Calculated properties

polar o-phase HfO$_2$ (Pca2_1) doped with Al on 6.25% of cation sites, with 1.56% of the O sites vacant for charge compensation and a further 1.56% vacant uncompensated, stress-free, one quasi-random Hf30Al2O62 cell, uniform polarization reversal with oxygen crossing the cation planes, through Pbcm | r2SCAN+rVV10 (remark: this method missed its lab check; real films switch at far lower fields) | intrinsic switching field from the maximum slope of the energy path, forward: 18.4 MV/cm | backward intrinsic coercive field (maximum-slope estimate from the switching path): 15.6 MV/cm
gaseous NbF5, name: niobium pentafluoride | binary-encounter-Bethe (BEB) theory on Hartree-Fock orbitals with an ωB97M-V threshold (remark: not checked against measurements; Hartree-Fock's electronic state may differ from DFT's) | Maxwellian electron-impact ionization rate coefficient at T$_e$ = 2 eV: 1e-17 m³/s | Maxwellian electron-impact ionization rate coefficient at T$_e$ = 3 eV: 2.1e-16 m³/s | Maxwellian electron-impact ionization rate coefficient at T$_e$ = 5 eV: 2.9e-15 m³/s | Maxwellian electron-impact ionization rate coefficient at T$_e$ = 10 eV: 2.7e-14 m³/s
Ba-alloyed SrTiO$_3$ perovskite with 1 Ba on the Sr sublattice per 4 formula units, (111) film at +2% biaxial strain, space group Pm | r2SCAN+rVV10 (remark: not checked against measurements; for one orientation of the dopants) | proportion of the valence band edge derived from oxygen states: 0.99 | titanium character of the conduction-band-edge states: 0.89 | oxygen character of the conduction-band-edge states: 0.08
Si–O bond cleavage in Si(OH)F$_2$-OH by H2O in the aqueous phase, 3 further explicit waters, in pure water, an alternative to the lowest path found, associative path | r2SCAN-D4/SMD//B3LYP-D4 (remark: this method missed its lab check; the vibrations don't confirm a saddle) | Gibbs free energy barrier at 25 °C (largest rise from the reactants or any preceding minimum): 60.5 kJ/mol
non-crystalline In-Ga oxide of metal composition In:Ga = 3:1, O atom (bonded to 2 In and 1 Ga; 2.88 Å from the defect) at an O vacancy holding one H (charge -1; as H on metal; the missing O was bonded to 3 In and 1 Ga; nearest metals Ga at 1.6 Å, In at 2.3 Å, In at 2.6 Å, In at 3.0 Å and In at 3.6 Å) | LAK on r2SCAN geometries (remark: such values missed their lab check; a learned potential made the glass; it may ionize in a larger cell; metals trap two of the electrons, and in HSE06 such forms are almost never as stable as charge +1) | ¹⁷O quadrupole coupling constant (C_Q): 4.13 MHz
SiH$_3$Br* dissociation into SiH$_2$Br* and H* on the Si-terminated C49-TiSi$_2$(021) surface (a < c < b) | harmonic transition-state theory on r2SCAN+rVV10//rev-vdW-DF2 (remark: the same calculation in rev-vdW-DF2 missed its lab check on barriers; the saddle has no imaginary mode on a rigid slab) | log10 of the forward rate coefficient in s⁻¹ at 200 °C: 12.5 | log10 of the forward rate coefficient in s⁻¹ at 300 °C: 12.5 | log10 of the forward rate coefficient in s⁻¹ at 400 °C: 12.4 | log10 of the reverse rate coefficient in s⁻¹ per surface site at 300 °C, for unit coverages of the reacting species: 1.5 | log10 of the probability of reaction per surface impingement from the gas at 300 °C: -1.2
gaseous RhCl2(OH)⁺, cation of: dichloro(hydroxo)rhodium | ωB97M-V//ωB97X-D3(BJ) | ground state multiplicity M: 2
methylated amorphous SiO$_2$ with 2.8 × 10¹⁴ Si-CH$_3$/cm² and 1.4 × 10¹⁴ OH/cm² (SiOCH model), tricarbonyl(2,3-dimethylbutadiene)ruthenium adsorbed on a full inhibitor layer of bis(dimethylamino)dimethylsilane (bound by SiMe2(NMe2)2 + H* → SiC4H12N* + C2H7N; 0.7 per nm²), 1.45 nm² cell | transition-state theory on HSE06-D3(BJ)//r2SCAN+rVV10 (remark: not checked against measurements; one patch of a glass that a learned potential made; the slab may have a lower form; with estimated vibrations) | decadic logarithm of the molecular desorption rate constant in s⁻¹ at 150 °C: 11.8
wurtzite AlN with Sc replacing Al at the 180° domain wall on (10-10), the zigzag inversion boundary IDB*, at +2% biaxial strain across the polar axis, charge 0, one defect per 93 Å² of wall | r2SCAN+rVV10 | shortest bond distance around Sc at the energetically preferred domain-wall site: 2.05 angstrom | Sc Bader charge at the energetically favoured wall site: 1.90 e | d$_{min}$(Sc) in the preferred domain: 2.06 angstrom | Bader charge of Sc in its preferred domain: 1.90 e
gas-phase dissociative electron attachment e⁻ + HfF(NMe2) → HfF⁻ + NMe2 | B2GP-PLYP-D3(BJ)//ωB97X-D3(BJ) (remark: not checked against measurements) | thermochemical threshold E$_{th}$(0 K): 3.98 eV
Al (Fm-3m), in tension along [100], other stresses relaxed | RPBE (remark: past the first instability in r2SCAN) | Cauchy stress at 20% tensile strain: 9.63 GPa | Cauchy stress at 22.5% tensile strain: 10.4 GPa | Cauchy stress at 25% tensile strain: 11.0 GPa | Cauchy stress at 27.5% tensile strain: 11.4 GPa | Cauchy stress at 30% tensile strain: 11.7 GPa | Cauchy stress at 32.5% tensile strain: 11.8 GPa
pair of neutral C and Cu atoms in vacuum, lowest electronic state found, spin-unrestricted | scalar-relativistic MP2 (remark: unlike r2SCAN's) | twice the total spin projection (2S_z) at 1.3 Å: 1 | twice the total spin projection (2S_z) at 1.4 Å: 1
interstitially incorporated H$_2$ molecule in amorphous InGaZnO$_4$ prepared by melt quenching at 270 K/ps, mean over sites beside voids | HISS (remark: a learned potential made the glass; not checked against measurements) | minimum E$_a$ for one intersite jump of H$_2$ (q = 0): 0.69 eV | lowest activation energy E$_a$ for single-step conversion of H$_2$ to an M–H/OH pair at net charge 0: 0.60 eV
an isolated pair of neutral Sc and Br atoms, lowest electronic state found, spin-unrestricted | scalar-relativistic CCSD(T) (remark: unlike r2SCAN's) | twice the total spin projection (2S_z) at 1.2 Å: 2 | twice the total spin projection (2S_z) at 1.3 Å: 0.00 | twice the total spin projection (2S_z) at 2 Å: 0.00 | twice the total spin projection (2S_z) at 2.2 Å: 0.00
reaction Si(NH$_3$)(g) → Si(g) + NH$_3$(g) | r2SCAN-D4//ωB97X-D3(BJ) (remark: not checked against measurements) | BDE(0 K): 1.09 eV
clean TiN(100) surface, ordered monolayer of the sulfonic acid C12H26O3S (R-SO3H → RSO3* + ½ H2, R = dodecyl) | BEEF-vdW on rev-vdW-DF2 geometries (remark: this kind of calculation missed its lab check) | optimal packing density among 3.2, 3.74 and 4.48 (lowest energy per molecule): 3.20 molecules/nm²